DFT results

formula  symmetry  case  theory  remark  result
tetragonal Mg2AuAg  P4/mmm  neutral interstitial nitrogen atom, calculated in a cell of 32 atoms  PBEsol  -  density of states within about 0.4 eV of the Fermi level 0.289 states/eV per atom
orthorhombic In3Ga2PSb4  Imm2  -  HSE06  doubtful: it includes the strain energy of another functional's geometry  formation energy -0.22 eV/atom
orthorhombic VNi3(001) surface  Pmmn  8.7 Å slab  HSE12  doubtful: it includes the strain energy of another functional's geometry  surface energy 2.45 J/m2
tetragonal WGe2  I4/mmm  gold dopant on a tungsten site, 1 in every 9 substituted  SOGGA11  -  substitution energy 1.84 eV
In2SnSiO6  P31m  -  r2SCAN  -  onset of strong absorption (10 per μm) 3.675 eV; reflectance at 589 nm 11.73 %; refractive index at 589 nm 2.042; extinction coefficient at 589 nm 0.000; refractive index at 193 nm 1.951; extinction coefficient at 193 nm 0.686
monoclinic YSc4AlN6  Pm  tin dopant on a scandium site (site 4 of 4), 1 in every 16 substituted  PBEsol  doubtful: it relaxed to a cell whose proportions differ from the given one's by over 8%  substitution energy 4.69 eV
tetragonal Rh2PdSi2  P4/mbm  -  HSE06  -  density of states within about 0.4 eV of the Fermi level 0.288 states/eV per atom
cubic VMnRuZn(110) surface  F-43m  6.2 Å slab  r2SCAN  doubtful  work function 4.58 eV
tetragonal Ba4As  I4/m  potassium dopant on a barium site, 1 in every 20 substituted  PBEsol  -  density of states within about 0.4 eV of the Fermi level 1.033 states/eV per atom
ThS2  Fm-3m  (311) surface, 11.9 Å film  HSE06  -  computed band gap 3.05 eV
orthorhombic IrB(100) surface  Cmcm  8.1 Å slab  PBEsol  -  work function 5.10 eV
cubic IrIn2(110) surface  Fm-3m  11.2 Å slab  r2SCAN  doubtful  density of states within about 0.2 eV of the Fermi level 0.433 states/eV per atom